We ran RPBE//rev-vdW-DF2 on the Langmuir–Hinshelwood step Al(CH3CH(CH2)CH3)* + H* -> Al* + CH3CH(CH3)CH3* over Al-terminated Ni2Al3(10-11) (remark: this method puts whole depositions too far uphill) and found that its reaction energy (each species adsorbed separately) is 0.07 eV.
We ran LAK with a full core hole on r2SCAN geometries on an O atom (of a hydroxyl; neighbours Zn at 1.94 Å (which has 4 O), Zn at 2.08 Å (4 O), Zn at 2.20 Å (4 O); H at 0.968 Å; 0.97 Å from the defect) at interstitial H (charge +1; as a hydroxyl; nearest metals Zn at 2.3 Å, Zn at 2.4 Å, Zn at 2.4 Å, Zn at 2.6 Å and Ga at 3.6 Å) in amorphous Ga-Zn oxide (Ga:Zn = 1:1) (1 eV broadening, energy scale calibrated to ZnO's measured peak) (remark: not checked against measurements; a learned potential made the glass) and found that its peak cross-section of the O K-edge absorption (1st of 2 peaks) is 1.41 Mb and its peak cross-section of the O K-edge absorption (2nd of 2 peaks) is 0.56 Mb.
When Rh/Au(111) (single adatom, B step, triangular microfacet) is calculated with transition-state theory on RPBE with r2SCAN+rVV10's prefactor (remark: the same calculation in r2SCAN+rVV10 missed its lab check on barriers; the adatom is metastable, as it's lower once it enters or rearranges the surface; functionals disagree on its spin; only a scale, as the barrier is under 3 kT), the rate per path of hopping on the terrace (400 °C) is 1.3e+11 s⁻¹.
We ran RPBE-D3(0) on r2SCAN+rVV10 geometries on one C atom on free-standing monolayer 1H-MoS2 with two S vacancies, one in each face and as close as they can be (remark: barely checked against measurements) and found that its binding energy (at its deepest site, against the free atom, positive if bound) is 7.71 eV.
When a Bi-for-Al substitution in cubic intermetallic AuAl₂ (space group No. 225) is calculated with RPBE on r2SCAN geometries (remark: not checked against measurements), the solution energy (against bulk Bi and bulk Al) is 1.93 eV.
We ran r2SCAN+rVV10 on a wurtzite ZnO(0001) film sandwiched between O-terminated IrO2(101) electrodes under short-circuit conditions (8 cation planes thick, rutile IrO2 strained to fit the film, abrupt single-domain model) (remark: this method missed its lab check; sensitive to spin; a band edge is near the Fermi level in r2SCAN+rVV10, so carriers may spill into the film; includes any change in the interface's bonding) and found that its change in the electron barrier on polarization switching (pointing away from the electrode minus toward it) is 0.76 eV and its effective screening length is 0.042 Å.
We ran RPBE//rev-vdW-DF2 on MoH2Cp2 adsorbed on Mo/Si-terminated tetragonal MoSi2(110) (remark: the same calculation in rev-vdW-DF2 missed its lab check) and found that its adsorption energy (negative if bound) is -0.80 eV and its formation energy (against Mo(s), CH4(g) and H2(g)) is 12.32 eV.
When the transition state of the gas-phase reaction Hf(MeCp)2(CH3)2 + SiF(OH)(OSiH3)2 → Hf(OSiF(OSiH3)2)(MeCp)(CH3)2 + MeCpH (singlet path; second reactant: a molecular model of a silanol beside a fluoride; surface modeled: silica; MeCpH: 1-methylcyclopentadiene) is calculated with ωB97X-D3(BJ), the H-C distance (forming bond) is 1.41 Å and the H-C Mayer bond order (forming bond) is 0.47.
When an F atom (bonded to C, and to Ti of the surface) of intact adsorbed CH3F on bare TiN(100) (coverage 0.86 per nm²) is calculated with PBEsol ΔSCF on r2SCAN+rVV10 geometries (remark: its lab check passed, but had no case like this), the core-level F 1s binding energy (from the Fermi level, calibrated to one measured line) is 687.83 eV.
When interstitial K near the interface of Si4O5N2 on Si(001) (0.3 Å into the Si from interface 2, bonded to 1 H + 2 N + 6 O at charge +1, bonded to 1 H + 2 N + 2 O + 2 Si at charge -1) is calculated with HSE (remark: one site in one model), the net spin moment (charge state 0) is 1 μB, the length of the K atom's shortest bond, to O (charge state 0) is 2.569 Å, the intrinsic atomic orbital (IAO) charge of the K atom (charge state 0) is 0.84 e and the largest Hirshfeld spin of one atom, on Si (charge state 0) is 0.42 μB.
We ran TASK on r2SCAN geometries on GaAlAs2:O (P-4m2, [O] = 6.8×10²⁰ cm⁻³, 3.12% of As sites) (ordered alloy, neutral dopants (periodic supercell), pristine r2SCAN lattice, site symmetry Cs, spin-orbit coupling excluded) (remark: not checked against measurements; another form is close in energy, and other methods may prefer it; other states lie between the host-like edges) and found that its calculated change in the band gap on doping (between the host-like band edges) is 0.068 eV.
We ran r²SCAN on an In atom (bonded to 5 O; 3.56 Å from the defect) at an O vacancy (charge +2; the missing O was bonded to 2 In and 1 Ga; nearest metals In at 2.0 Å, Ga at 2.1 Å, Ga at 2.5 Å, In at 2.7 Å and Ga at 3.3 Å) in amorphous InGaZnO4 cooled from the melt at 3 K/ps (remark: such values missed their lab check, which had only other elements; a learned potential made the glass) and found that its quadrupole coupling C_Q of ¹¹⁵In is -299 MHz and its field-gradient asymmetry η is 0.62.